Calculated properties

Task: estimate the SCAN+rVV10 result for PdMg3 (P6_3/mmc).
Answer: theoretical band gap 0.00 eV

Q: What does rev-vdW-DF2 give for GeSb2Se4 (R3m)?
A: The energy of formation is -0.24 eV/atom.

Task: estimate the HSEsol result for D019 Ir3W.
Answer: density of states within about 0.4 eV of the Fermi level 0.396 states/eV per atom

Task: estimate the HSE06 result for HfSrBaS4 (Cmmm) (remark: doubtful).
Answer: hole mass (harmonic mean over directions) 0.813 m_e

Q: What does vdW-DF3-opt1 give for a substitutional Ti impurity at the Ta site (Ti_Ta) in CuCo3NbTa (R3m) (substituted fraction x = 1/4) (remark: doubtful: it includes the strain energy of another functional's geometry)?
A: The substitution energy is -0.29 eV.

Task: estimate the PET-MAD-S 1.6 (machine-learned potential) result for a (100) slab of Pt3Mo (I4/mmm) (slab thickness = 3.9 Å).
Answer: surface energy 2.23 J/m2

Q: What does PBEsol+DMFT give for a (110) slab of Co4Ir5 (I4/mmm) (slab thickness = 11.0 Å) (remark: not the ground state)?
A: The largest lasting moment of a d shell in the paramagnet is 1.052 μB, the largest instantaneous moment of a d shell is 1.740 μB and the mass enhancement of the quasiparticles is 1.906.

Task: estimate the LDA result for a substitutional Sn impurity at the Mg site (Sn_Mg) in chalcopyrite MgSiP2 (I-42d) (substituted fraction x = 1/10) (remark: doubtful: it includes the strain energy of another functional's geometry).
Answer: substitution energy 2.57 eV